initially clean β-Si3N4(10-10) surface after adsorption of 1.5 HF molecules per nm², surface area of 1.32 nm² per cell by r2SCAN+rVV10 (remark: a rebuilt layer, which a real surface needn't reach) => vacuum level shift relative to the unmodified surface, referenced to the electrostatic potential deep in the slab -0.33 eV
surface of amorphous HfO2, initially clean, with HF adsorbed at an areal density of 15.1 nm⁻², surface area of 1.20 nm² per cell by HSE06//r2SCAN+rVV10 (remark: a rebuilt layer, which a real surface needn't reach; one patch of a glass that a learned potential made) => vacuum level shift relative to the unmodified surface, referenced to the electrostatic potential deep in the slab 0.44 eV
initially bare rutile TiO2(110), after adsorbing 2.6 HBr per nm², 1.15 nm² cell by HSE06//r2SCAN+rVV10 (remark: sensitive to the slab's thickness) => vacuum level shift relative to the unmodified surface, referenced to the electrostatic potential deep in the slab 0.50 eV
wurtzite-phase ZnO(0001), hydroxylated at 5.6 bridging OH per nm², with a subsequently adsorbed load of 0.9 HF per nm², surface area of 1.08 nm² per cell by r2SCAN+rVV10 (remark: a rebuilt layer, which a real surface needn't reach; the polar slab has an unscreened field) => vacuum level shift relative to the unmodified surface, referenced to the electrostatic potential deep in the slab 0.98 eV
mixed H/I-terminated Si(111), made from the one-H-per-top-Si-atom surface by replacing 5.2 H per nm² with I, surface area of 1.15 nm² per cell by r2SCAN+rVV10 (remark: this method missed its lab check on level shifts) => vacuum level shift relative to the unmodified surface, referenced to the electrostatic potential deep in the slab 0.41 eV
AlN(0001) with a mixed termination of 75% Al–NH2 and 25% Al–NH3, after Br replaces 1.0 × 10¹⁴ NH2 per cm², surface area of 1.00 nm² per cell by RPBE//r2SCAN+rVV10 (remark: the polar slab has an unscreened field) => vacuum level shift relative to the unmodified surface, referenced to the electrostatic potential deep in the slab 0.57 eV
a rearranged form of amorphous InGaZnO4 with OH, after replacing 0.9 OH per nm² by Cl, 1.16 nm² cell by r2SCAN+rVV10 (remark: one patch of a glass that a learned potential made) => vacuum level shift relative to the unmodified surface, referenced to the electrostatic potential deep in the slab 0.51 eV
hydroxylated bixbyite In2O3(111) surface bearing 3.4 bridging OH/nm², after 2.3 OH/nm² were substituted by Cl, surface area of 1.78 nm² per cell by RPBE//r2SCAN+rVV10 => vacuum level shift relative to the unmodified surface, referenced to the electrostatic potential deep in the slab 1.26 eV
α-cristobalite SiO2(101) with 4.9 single silanols per nm², after replacing 0.6 OH per nm² by F, 1.63 nm² cell by rev-vdW-DF2//r2SCAN+rVV10 => vacuum level shift relative to the unmodified surface, referenced to the electrostatic potential deep in the slab 0.06 eV
Si0.5Ge0.5(100)-(2×1) surface with one H on each dimer atom, after Br has replaced 3.3 H per nm², surface area of 1.23 nm² per cell by RPBE//r2SCAN+rVV10 (remark: one random arrangement of the alloy; r2SCAN+rVV10 missed its lab check on level shifts) => vacuum level shift relative to the unmodified surface, referenced to the electrostatic potential deep in the slab 0.55 eV
hydroxylated MgO(111), with 13.1 bridging OH per nm², after adsorbing 2.2 HF per nm², 0.92 nm² cell by HSE06//r2SCAN+rVV10 (remark: a rebuilt layer, which a real surface needn't reach) => vacuum level shift relative to the unmodified surface, referenced to the electrostatic potential deep in the slab 1.32 eV